First-principles data

gas-phase ligand exchange between NbH3Cl2 and SiH4 to form NbH4Cl and SiH3Cl
functional: transition-state theory with Eckart tunneling on ωB97M-V//ωB97X-D3(BJ)
remark: not checked against measurements
log₁₀ of the rate coefficient in cm³ molecule⁻¹ s⁻¹ at 100 °C in the high-pressure limit: -25.3
log₁₀ of the rate coefficient in cm³ molecule⁻¹ s⁻¹ at 200 °C in the high-pressure limit: -22.6
log₁₀ of the rate coefficient in cm³ molecule⁻¹ s⁻¹ at 300 °C in the high-pressure limit: -21.0
log₁₀ of the rate coefficient in cm³ molecule⁻¹ s⁻¹ at 400 °C in the high-pressure limit: -20.0

amorphous Ta3N5 with one added Co atom, +1 charge state, Fermi level at the middle of the gap, averaged over supercells using the most stable site in each
functional: r2SCAN meta-GGA
remark: not checked against measurements; a learned potential made the glass; the glass settled further in some cells
incorporation energy with respect to bulk Co: -0.61 eV
dissolution energy with respect to a free Co atom: -5.24 eV

BaF2 (Fm-3m), fluorite-type structure, in tension along [110], other stresses relaxed
functional: r2SCAN meta-GGA
remark: not checked against measurements; in r2SCAN an instability sets in before the peak
engineering strain corresponding to the ideal tensile strength: 25 %

Ta–O bond breaking mediated by two HF in the Ta2O5 model compound TaO(OH)2-OTaO(OH)2 in water, explicit solvation by 3 extra waters, 1 molar etchant in preassociated form, bond from metal to entering group formed first
functional: ωB97M-V/SMD//B3LYP-D4
remark: this method missed its lab check; includes the metal's uptake of water; the metal may hold too few waters; forms with a further bridge, which can be much lower, were left out
G_rel of intermediate 3 (bond intact, new non-H2O ligand on metal, zero at separated reactants, 25 °C): -155.0 kJ/mol

AlN(10-10) with 1 ML OH atop surface Al and 1 ML H atop surface N (one per site), band of the Al-O stretch of O bonded to Al and Hf (mixed with the Hf-O stretch of O bonded to Al and Hf; one mode per cell) at the reacting site after the step O-H* + HfCl4 → O-HfCl3* + HCl, supercell cross-section 0.9 nm²
functional: DFT (PBEsol)
remark: the product may have lower forms
average length of the bonds undergoing the stretching vibration: 1.741 angstrom

interstitial H near the interface of Al2SiO5 on GaN(0001), 2.5 Å into the amorphous Al2SiO5 from interface 1, the Ga face, (0001), of GaN against Al2SiO5, bonded to 1 O at charge +1, bonded to 1 Al + 1 Si at charge -1, Fermi level at the VBM of GaN, against H2 molecules
functional: HISS
remark: one site in one model; includes a wider rearrangement of the stack; not checked against measurements
E^f (q = -1): 4.39 eV

wurtzite gallium mononitride, Sc on the Ga site paired with P on the N site, total magnetic moment 1 μB for q = +1 and 0 μB for q = 0
functional: HSE06 hybrid DFT
remark: the pair isn't bound at some charges; from an extrapolated curve; such values missed their lab check
lattice relaxation energy in charge state +1, starting from the relaxed structure of charge state 0: 0.44 eV
Huang–Rhys factor S for relaxation in charge state +1 from the geometry of charge state 0: 11

polar orthorhombic ZrO2 (space group Pca2_1) with 3.12% of the cations replaced by Y and 1.56% of the anions replaced by Cl, fully relaxed, single Zr31YO63Cl SQS
functional: r2SCAN+rVV10
⟨ε^S⟩, static relative permittivity: 25.1
ε_11^S (static, a = long axis): 21.6
strain-clamped static dielectric constant ε_bb: 26.9
static dielectric constant parallel to the polarization axis c at constant strain: 26.9

a-InGaZnO (In:Ga:Zn = 1:4:1), Ga atom (bonded to 4 O; 3.61 Å from the defect) at an O vacancy (charge +2; the missing O was bonded to 1 In and 2 Ga; nearest metals Ga at 2.1 Å, In at 2.1 Å, Ga at 2.6 Å, Ga at 3.0 Å and In at 3.5 Å)
functional: HSE06 on r2SCAN geometries
remark: such values missed their lab check; a learned potential made the glass
C_Q (e²qQ/h) of ⁷¹Ga: 18.1 MHz

V_N near the Al0.5Ga0.5N/GaN(0001) interface, with the Al0.5Ga0.5N pseudomorphic, in Al0.5Ga0.5N, 6.1 Å from interface 1 (GaN (0001), Ga face, against Al0.5Ga0.5N), 2 Al + 2 Ga neighbours
functional: HSE06 hybrid DFT
remark: one site in one model; this method missed its lab check
effective U for charge state +2: -0.08 eV
effective U for charge state +1: 2.78 eV
effective U for charge state 0: 0.27 eV

reaction Al(CH3CH(CH2)CH3)(dmap)* → Al(dmap)* + CH3CH(CH2)CH3* on Al/Cu-terminated θ-CuAl2(101), dmap: 1-dimethylamino-2-propoxide
functional: rev-vdW-DF2
remark: this method missed its lab check
activation energy from the adsorbed reactant: 0.91 eV

the reaction BF* → B* + F* on Rh(100)
functional: RPBE//rev-vdW-DF2
activation energy from the adsorbed reactant: 1.80 eV

a-InGaZnO (In:Ga:Zn = 10:1:1), In atom (neighbours O at 2.10, 2.14, 2.14 and 2.21 Å; H at 1.80 Å; nearest metal In at 3.32 Å; 1.8 Å from the defect) at an O vacancy with one H 3.1 Å away (charge -1; as H on metal; the missing O was bonded to 4 In; the metals nearest to the vacant site are In at 1.7 Å, In at 1.9 Å, In at 2.2 Å, In at 3.1 Å and In at 3.7 Å)
functional: r2SCAN ΔSCF
remark: not checked against measurements; a learned potential made the glass; it may ionize in a larger cell; metals trap two of the electrons, and in HSE06 such forms are almost never as stable as charge +1; without the cell's charged background, about 0.2 eV higher per unit of positive charge
XPS chemical shift ΔE_b of the In 3d level relative to its mean in the defect-free film: 0.16 eV

amorphous In-Ga-O with In:Ga = 3:1, O atom (bonded to 2 In and 1 Ga; 3.34 Å from the defect) at interstitial H (charge -1; as a hydroxyl; nearest metals Ga at 2.7 Å, Ga at 2.7 Å, In at 2.8 Å, In at 2.8 Å and Ga at 3.2 Å)
functional: r2SCAN meta-GGA
remark: such values missed their lab check; a learned potential made the glass; metals trap two of the electrons, and in HSE06 such forms are almost never as stable as charge +1; includes a lasting rearrangement of the glass
¹⁷O quadrupolar coupling constant C_Q: 5.13 MHz
asymmetry parameter η of the electric field gradient tensor: 0.40

gas-phase ion-pair formation e⁻ + MgCp(CF3) → Mg(CF3)⁺ + Cp⁻ + e⁻
functional: B2GP-PLYP-D3(BJ)//ωB97X-D3(BJ)
remark: not checked against measurements
reaction threshold energy from thermochemistry at 0 K: 9.37 eV

fluorine-passivated β-Ga2O3(010) with 11.6 fluorine atoms per nm², ligand transfer F* + B(OCH3)3 → OCH3* + BF(OCH3)2, which hands OCH3 to a top Ga atom (originally bonded to 3 F and 2 O), 1.37 nm^2 surface supercell
functional: rev-vdW-DF2//r2SCAN+rVV10
remark: r2SCAN+rVV10 missed its lab check on barriers; a higher saddle may lie on the way; a lower path may exist; the saddle may be that of another motion; the surface is metastable, as it has a lower form
activation energy from the adsorbed state: 1.51 eV
energy of the transition state relative to the isolated reactants: -0.12 eV
backward barrier from the adsorbed product state: 0.11 eV
highest overall barrier between any state and a later state, with the desorption step counted: 1.51 eV

amorphous In-Zn oxide (In:Zn = 2:1), In atom (with a share of the trapped electrons; neighbours O at 2.10, 2.12, 2.15 and 2.16 Å; nearest metal In at 2.80 Å; 2.28 Å from the defect) at an O vacancy (charge 0; the missing O was bonded to 3 In; nearest metals In at 1.7 Å, In at 2.3 Å, In at 2.5 Å, In at 3.0 Å and In at 3.2 Å)
functional: r2SCAN meta-GGA
remark: a learned potential made the glass; the structure isn't a minimum in HSE06
increase in s-electron count within the atomic sphere relative to the same atom without the defect: 0.07

TiAl (titanium monoaluminide) (P4/mmm), V_Al–Br complex
functional: RPBE on rescaled r2SCAN geometries
remark: not checked against measurements; run without spin, though r2SCAN would give the crystal moments
base-10 logarithm of the number of vacancies per host atom needed to bind half of the bromine atoms at 100 °C: -58.8
base-10 logarithm of the number of vacancies per host atom needed to bind half of the bromine atoms at 400 °C: -33.3
base-10 logarithm of the number of vacancies per host atom needed to bind half of the bromine atoms at 800 °C: -21.5

CH3C(CH2)CH3 adsorbed on the Mo(110) surface precovered with 23.2 × 10^14 B atoms/cm², cell cross-section 1.12 nm^2
functional: r2SCAN+rVV10//rev-vdW-DF2
remark: the same calculation in rev-vdW-DF2 missed its lab check on clean surfaces
ΔE_ads (negative for stable adsorption): -1.61 eV
change in adsorption energy relative to the clean surface (positive = weaker binding): 0.20 eV

perovskite (CaTiO3)_8 containing 1 Ti-site Zn and 2 Ca-site La, zero-stress geometry in P1, lowest-energy atomic arrangement found, axes chosen so that a_pc ≤ b_pc ≤ c_pc
functional: r2SCAN+rVV10
remark: not checked against measurements; the perovskite cell's tilts and polarity may come from its cation order; includes local shifts around the defects
mean Ti polar displacement ⟨u_a⟩: 0.001 angstrom
polar displacement parallel to b averaged over titanium sites: 0.006 angstrom
polar displacement parallel to c averaged over titanium sites: 0.058 angstrom

adsorbed N2 on bare Al(111), molecular adsorption, coverage 0.91 nm⁻²
functional: r2SCAN+rVV10
shortest non-bonded adsorbate N to surface Al distance: 3.89 angstrom
largest Δd(N-N) on adsorption: 0.001 angstrom

HCHO adsorbed on the Ru(0001) surface precovered with 11.8 × 10^14 O atoms/cm², cell cross-section 1.02 nm^2
functional: rev-vdW-DF2
smallest bond length between C of the adsorbate and Ru of the surface: 2.13 angstrom
smallest bond length between O of the adsorbate and Ru of the surface: 2.11 angstrom
C–H bond length in the adsorbate: 1.10 angstrom
C–O bond length in the adsorbate: 1.39 angstrom

amorphous InGaZnO4 (cooled at 270 K/ps), O atom (bonded to 3 Ga; 2.89 Å from the defect) at an O vacancy with one H 3.6 Å away (charge -1; as H on metal; the missing O was bonded to 2 In and 1 Ga; the metals nearest to the vacant site are Zn at 1.5 Å, In at 1.9 Å, Zn at 2.1 Å, Zn at 2.6 Å and Ga at 3.0 Å)
functional: r2SCAN meta-GGA
remark: such values missed their lab check; a learned potential made the glass; metals trap two of the electrons, and in HSE06 such forms are almost never as stable as charge +1; includes a lasting rearrangement of the glass; the sign means little, as η is near 1
¹⁷O quadrupolar coupling constant C_Q: -3.98 MHz
asymmetry parameter η of the electric field gradient tensor: 0.92

fivefold-coordinated site on GaF3(01-12), reaction Ga* + 3 F* + 2 NMe3(g) → Ga vacancy + GaF3(NMe3)2(g) at a top Ga atom (originally bonded to 5 F), 2.01 nm^2 surface supercell
functional: ωB97M-V//r2SCAN+rVV10
remark: not checked against measurements
net reaction energy per atom removed: 1.48 eV